Computed values

Compound  Space group  System  Method  Result  experimental value
monoclinic vanadium dioxyfluoride  No. 12  -  r2SCANh  volume per atom 11.2 Å³/atom  -
tetragonal V$_{8}$Ti  No. 139  -  r²SCAN  crystal density 5.93 g/cm^3; energy relative to competing phases -6 meV per atom; cohesive energy of the solid 4.68 eV per atom; density of states at the Fermi energy 1.16 per eV per atom  -
orthorhombic AlInSrO$_{4}$  No. 62  -  r²SCAN  crystal density 4.78 g/cm^3; energy relative to competing phases 40 meV per atom; cohesive energy of the solid 5.48 eV per atom  -
monoclinic CrSi$_{4}$O$_{11}$  No. 4  -  r2SCAN+U+rVV10  volume per atom 16.2 Å³/atom  -
monoclinic ordered W$_{0.5}$Mo$_{1.5}$N$_{3}$  No. 8  -  r²SCAN  crystal density 8.54 g/cm^3; energy relative to competing phases -24 meV per atom; cohesive energy of the solid 5.92 eV per atom; density of states at the Fermi energy 0.02 per eV per atom  -
monoclinic Nb$_{4}$Fe$_{2}$O$_{13}$  No. 12  -  HSE  calculated bandgap 3.87 eV  -
monoclinic Ti$_{4}$NiMgN$_{6}$  No. 11  double counting: fixed, bands: pbesol, kelvin: 600  PBEsol+DMFT at 600 K with a fixed double counting  share of the density of states projected onto magnetic ions at the poorer gap edge in dynamical mean-field theory (0 if there is no gap or a wide band sets it) 0.00 %  -
triclinic Bi$_{2}$SiS$_{5}$  No. 2  -  r2SCAN+rVV10  volume per atom 25.5 Å³/atom  -
monoclinic V$_{4}$Nb$_{4}$Sr$_{5}$Na$_{3}$O$_{24}$  No. 5  (22$\bar{3}$) face  r²SCAN  surface formation energy 1.19 J m⁻²  -
rhombohedral ordered Hf$_{0.25}$Ti$_{0.75}$  No. 166  (01$\bar{1}$8) face  r²SCAN  surface formation energy 1.75 J m⁻²  -
VS  P63/mmc  -  DFT (HSE06)  bandgap of the HSE06 calculation used as input to G0W0 2.70 eV  -
monoclinic Al$_{2}$SiO$_{5}$  No. 9  -  r²SCAN  heat of formation -3.12 eV per atom  Al2SiO5 (sillimanite, Pnma): formation enthalpy = -2587.8 kJ/mol (298 K)
monoclinic TaOs$_{3}$Tl$_{4}$O$_{12}$  No. 5  -  r2SCAN+rVV10  maximum on-site magnetic moment 1.04 Bohr magnetons; saturation magnetization 0.00 T; energy gain of the FM state over the most stable alternative spin configuration -194 meV per magnetic atom  -
trigonal GeSi$_{2}$N$_{4}$  No. 164  -  r²SCAN  crystal density 4.30 g/cm^3; energy relative to competing phases 119 meV per atom; cohesive energy of the solid 5.41 eV per atom  -
trigonal TiGaIn$_{3}$Fe$_{6}$MnO$_{18}$  No. 143  -  r2SCAN+U, by a search for non-collinear orders  net magnetisation with non-collinear spins allowed 5.00 μB per formula unit  -
hexagonal Mg$_{4}$Na  No. 174  -  r²SCAN  volume per atom 25.5 Å³/atom  -